We ran SevenNet-l3i5 (machine-learned potential) on Ba2FeNbO6 (I4/mmm) and found that its total energy with respect to the P4/mmm configuration with 33% unlike-atom pairs is -29.72 meV atom⁻¹.
When ScBa2BiO6 (#225) (P4/mmm order with 100% unlike pairs) is calculated with r²SCAN+rVV10 (remark: doubtful: it includes the strain energy of another functional's geometry), the total energy with respect to the P4/mmm configuration with 33% unlike-atom pairs is -61.62 meV atom⁻¹.